DFT results

Ge1 S4 Sb2 (R-3m); r²SCAN; density: 4.500 g cm⁻³; average nearest-neighbor distance ⟨d_NN⟩: 2.525 Å; a: 3.460 Å; c lattice constant: 47.45 Å; average S-site bond length (6 nearest neighbors): 2.970 Å
C1 N2 Ta3 (Amm2); GGA-PBEsol; density: 14.86 g cm⁻³; average nearest-neighbor distance ⟨d_NN⟩: 2.215 Å
Cd1 Mg1 S2 (P3m1); GGA-PBEsol; density: 3.523 g cm⁻³; average nearest-neighbor distance ⟨d_NN⟩: 2.474 Å; a: 4.079 Å; c lattice constant: 13.14 Å; average Mg-site bond length (4 nearest neighbors): 2.459 Å
Ge4 N4 O1 S1 (Cm); GGA-PBE; density: 4.357 g cm⁻³; average nearest-neighbor distance ⟨d_NN⟩: 1.864 Å; a: 5.817 Å; cell length b: 10.02 Å; c lattice constant: 5.163 Å; conventional unit cell angle β: 90.73 °